clean Co(0001), W atom (in Cl4W; bonded to 4 Cl, and to 5 Co of the surface) of reacted WCl6 (split into Cl4W (on Co) and 2 × Cl (on Co)), adsorbate coverage of 1.19 per nm² by PBEsol ΔSCF on r2SCAN+rVV10 geometries (remark: not checked against measurements; other products may be lower; about the mean of a spin-split line; less sure for a transition metal in a compound) => core-level W 4f7/2 binding-energy shift (relative to W bonded to 6 Cl in gaseous WCl6, after adding the adsorbate-free surface's work function) -5.43 eV
clean Al(111), W atom (in F4W; bonded to 4 F, and to Al of the surface) of the adsorbed product of the step WF5* → WF4* + F* (earlier: WF6 dissociates at its bond to F), adsorbate coverage of 0.91 per nm² by r2SCAN ΔSCF on r2SCAN+rVV10 geometries (remark: not checked against measurements; not fully relaxed in its magnetic state; may be in another magnetic state; the product may have lower forms; less sure for a transition metal in a compound) => core-level W 4f7/2 binding-energy shift (relative to W bonded to 6 F in gaseous WF6, after adding the adsorbate-free surface's work function) -9.90 eV, initial-state part of the W 4f7/2 shift (relative to W bonded to 6 F in gaseous WF6, after adding the adsorbate-free surface's work function) -4.67 eV, final-state (screening) part of the W 4f7/2 shift (relative to W bonded to 6 F in gaseous WF6, after adding the adsorbate-free surface's work function) -5.23 eV